| crystal | symmetry | system | theory | remark | RPA reaction energy for release of solid S [eV per S atom] |
|---|---|---|---|---|---|
| CsCuHfS3 | Cmcm | reaction: release_S | the RPA on a reaction (on r2SCAN's orbitals, with some energies from r2SCAN) | with the correction of another form of a product | 1.83 |